Simulation summary

r2SCAN predicts that cubic TiNbVMo [F-43m] has an E_form of -0.07 eV per atom.
r2SCAN gives hexagonal SrIn3 [P6_3/mmc] an interband contribution to ε2 at 0.5 eV of 62, an interband contribution to ε2 at 0.75 eV of 49, an interband contribution to ε2 at 1 eV of 45, an interband contribution to ε2 at 1.25 eV of 39, an interband contribution to ε2 at 1.5 eV of 36 and an interband contribution to ε2 at 2 eV of 17.
r2SCAN+rVV10 shifted to the HSE06 gap predicts that monoclinic C20H12N6O2 [P2_1/c] has a b-axis refractive index at 589 nm of 1.82, a refractive index (589 nm, 43° from c) of 2.01 and a refractive index at 589 nm in a direction 30° from the a axis of 2.37.
r2SCAN gives rhombohedral Sr3PdPt8 [R-3m] an electric field gradient (EFG) Vzz at palladium nuclei of -10.5 ×10²¹ V/m², an EFG asymmetry (Pd) of 0.00, a modulus of the palladium nuclear quadrupole coupling e²Qq/h of 167 MHz and a position of the highest-frequency peak in the palladium NQR spectrum of 50.2 MHz.